HSE06 on r2SCAN geometries predicts that an In atom (bonded to 6 O; 3.28 Å from the defect) at an O vacancy with one H 2.7 Å away (charge -1; as H on metal; the missing O was bonded to 1 In, 1 Ga and 1 Zn; the metals nearest to the vacant site are Ga at 1.6 Å, Zn at 1.7 Å, In at 2.3 Å, Zn at 3.2 Å and Zn at 3.7 Å) in amorphous indium gallium zinc oxide with an atomic ratio of In:Ga:Zn = 5:1:6 (remark: such values missed their lab check, which had only other elements; a learned potential made the glass; it may ionize in a larger cell; metals trap two of the electrons, and in HSE06 such forms are almost never as stable as charge +1) has a C_Q(¹¹⁵In) of 186 MHz.

DFT-r2SCAN gives an In atom (bonded to 5 O; to 6 O without the defect; 3.81 Å from the defect) at interstitial H (charge -1; as a hydroxyl; nearest metals Ga at 2.3 Å, Zn at 2.6 Å, In at 2.7 Å, Ga at 2.7 Å and Ga at 3.0 Å) in amorphous indium gallium zinc oxide with an atomic ratio of In:Ga:Zn = 3:2:1 (remark: such values missed their lab check, which had only other elements; a learned potential made the glass; it may ionize in a larger cell; metals trap two of the electrons, and in HSE06 such forms are almost never as stable as charge +1) a C_Q(¹¹⁵In) of 131 MHz and an electric-field-gradient (EFG) asymmetry η of 0.76.

LAK on r2SCAN geometries predicts that an In atom (with a share of the trapped electrons; neighbours O at 2.11, 2.12, 2.17 and 2.17 Å; nearest metal In at 2.94 Å; 1.87 Å from the defect) at an O vacancy (charge 0; the missing O was bonded to 2 In and 1 Ga; nearest metals In at 1.3 Å, In at 1.9 Å, Ga at 2.6 Å, Zn at 3.1 Å and In at 3.9 Å) in amorphous indium gallium zinc oxide with an atomic ratio of In:Ga:Zn = 4:1:1 (remark: such values missed their lab check, which had only other elements; a learned potential made the glass) has a C_Q(¹¹⁵In) of 152 MHz and an electric-field-gradient (EFG) asymmetry η of 0.65.

DFT-r2SCAN gives an In atom (bonded to 6 O; 3.86 Å from the defect) at an O vacancy (charge +2; the missing O was bonded to 3 In; nearest metals In at 2.2 Å, In at 2.4 Å, In at 2.7 Å, Zn at 2.9 Å and In at 3.4 Å) in amorphous In-Zn oxide (In:Zn = 5:1) (remark: such values missed their lab check, which had only other elements; a learned potential made the glass) a C_Q(¹¹⁵In) of 195 MHz and an electric-field-gradient (EFG) asymmetry η of 0.75.

LAK on r2SCAN geometries predicts that an In atom (bonded to 6 O; 2.69 Å from the defect) at an O vacancy (charge +2; the missing O was bonded to 4 In; nearest metals In at 2.2 Å, In at 2.4 Å, In at 2.7 Å, In at 2.8 Å and In at 3.5 Å) in amorphous In-Ga-Zn oxide (In:Ga:Zn = 10:1:1) (remark: such values missed their lab check, which had only other elements; a learned potential made the glass) has a C_Q(¹¹⁵In) of -131 MHz.

DFT-r2SCAN predicts that an In atom (bonded to 5 O; to 6 O without the defect; 2.61 Å from the defect) at an O vacancy holding two H (charge +2; as one H on metal and a hydroxyl; the missing O was bonded to 1 In and 2 Ga; nearest metals Ga at 1.8 Å, Ga at 2.0 Å, In at 2.6 Å, In at 3.3 Å and In at 3.3 Å) in a-InGaO (In:Ga = 2:1) (remark: such values missed their lab check, which had only other elements; a learned potential made the glass; includes a lasting rearrangement of the glass) has a C_Q(¹¹⁵In) of 177 MHz and an electric-field-gradient (EFG) asymmetry η of 0.86.

LAK on r2SCAN geometries gives an In atom (bonded to 5 O; 2.95 Å from the defect) at interstitial H (charge -1; as a hydroxyl; nearest metals Zn at 2.5 Å, Zn at 2.5 Å, In at 2.6 Å, In at 2.9 Å and In at 3.1 Å) in amorphous In-Zn oxide (In:Zn = 1:1) (remark: such values missed their lab check, which had only other elements; a learned potential made the glass; it may ionize in a larger cell; metals trap two of the electrons, and in HSE06 such forms are almost never as stable as charge +1; includes a lasting rearrangement of the glass) a C_Q(¹¹⁵In) of 281 MHz.

HSE06 on r2SCAN geometries predicts that an In atom (bonded to 6 O; 3.15 Å from the defect) at interstitial H (charge +1; as a hydroxyl; nearest metals In at 2.6 Å, Ga at 2.6 Å, In at 2.7 Å, In at 3.1 Å and In at 3.2 Å) in amorphous indium gallium zinc oxide with an atomic ratio of In:Ga:Zn = 2:1:3 (remark: such values missed their lab check, which had only other elements; a learned potential made the glass; includes a lasting rearrangement of the glass) has a C_Q(¹¹⁵In) of 278 MHz.

LAK on r2SCAN geometries gives an In atom (bonded to 6 O and 1 H; to 6 O without the defect; 1.86 Å from the defect) at interstitial H (charge -1; as H on metal; nearest metals Zn at 1.7 Å, In at 1.9 Å, Zn at 2.2 Å, In at 2.5 Å and Zn at 2.9 Å) in amorphous In-Zn oxide (In:Zn = 1:3) (remark: such values missed their lab check, which had only other elements; a learned potential made the glass; usually not the lowest form at this charge) a C_Q(¹¹⁵In) of 208 MHz.

LAK on r2SCAN geometries predicts that an In atom (bonded to 5 O; 2.50 Å from the defect) at an O vacancy with one H 6.0 Å away (charge -1; as H on metal; the missing O was bonded to 1 In and 2 Ga; the metals nearest to the vacant site are In at 2.0 Å, Zn at 2.3 Å, Ga at 2.5 Å, Ga at 3.0 Å and In at 3.1 Å) in amorphous In-Ga-Zn oxide (In:Ga:Zn = 2:3:1) (remark: such values missed their lab check, which had only other elements; a learned potential made the glass; it may ionize in a larger cell; metals trap two of the electrons, and in HSE06 such forms are almost never as stable as charge +1) has a C_Q(¹¹⁵In) of 141 MHz.

LAK on r2SCAN geometries gives an In atom (bonded to 5 O at 2.07 to 2.34 Å) in amorphous In-Zn oxide (In:Zn = 2:1) (defect-free, quenched sample 6) (remark: such values missed their lab check, which had only other elements; a learned potential made the glass) a C_Q(¹¹⁵In) of 165 MHz.

LAK on r2SCAN geometries gives an In atom (with a share of the trapped electrons; neighbours O at 2.07, 2.30 and 2.31 Å; nearest metal In at 2.80 Å; 1.41 Å from the defect) at an O vacancy with one H 3.0 Å away (charge -1; as H on metal; the missing O was bonded to 2 In and 1 Zn; the metals nearest to the vacant site are In at 1.4 Å, In at 2.4 Å, Zn at 2.6 Å, Ga at 3.1 Å and In at 3.7 Å) in a-InGaZnO₄ at a low density of 4.75 g/cm³ (remark: such values missed their lab check, which had only other elements; a learned potential made the glass; metals trap two of the electrons, and in HSE06 such forms are almost never as stable as charge +1) a C_Q(¹¹⁵In) of -408 MHz and an electric-field-gradient (EFG) asymmetry η of 0.17.